First-principles data

compound, system, functional, remark, "coverage-induced shift of the transition-state energy from its clean-surface value, both relative to the gas phase [eV]"
the reaction HCOOH* → HCOO* + H* on Ru(0001) precovered with 2.5 acac per nm², "1.59 nm² cell, acac: acetylacetonate", r2SCAN+rVV10//rev-vdW-DF2, the same calculation in rev-vdW-DF2 missed its lab check on clean surfaces' barriers; the clean surface's cell may differ in width, 0.29